| crystal | case | functional | remark | F_restoring on Al(OH) at t = 7.32 fs [eV/Å] | F_restoring on Al(OH) at t = 15.16 fs [eV/Å] | F_restoring on Al(OH) at t = 24.03 fs [eV/Å] | F_restoring on Al(OH) at t = 37.53 fs [eV/Å] | F_restoring on Al(OH) at t = 58.53 fs [eV/Å] | F_restoring on Al(OH) at t = 87.03 fs [eV/Å] |
|---|---|---|---|---|---|---|---|---|---|
| AlN(0001) with a 75:25 OH/H2O termination of the top Al atoms | recoil ejection of Al(OH) from the surface, Al(OH) with 3 Al-N bonds to the surface given 12.62 eV of translational energy straight out along the normal, its Al starting 2.28 Å under the highest atom, single run in a 1.00 nm² cell at 0 K | r²SCAN molecular dynamics | may be off, as the trajectory didn't conserve energy well | 5.34 | 6.75 | 6.19 | 4.49 | 1.08 | 0.51 |